First-principles data

crystal & symmetry & theory & result \\
\hline
rhombohedral Ba$_{4}$O$_{3}$ & R$\bar{3}$m & rev-vdW-DF2 & interlayer slip barrier per unit area 0.54 meV/Å^2; energy barrier for interlayer sliding at the more resistant gap if two exist 0.54 meV/Å^2 \\
rhombohedral Ge$_{3}$Te$_{4}$ & R$\bar{3}$m & r2SCAN+D4 & interlayer slip barrier per unit area 1.42 meV/Å^2 \\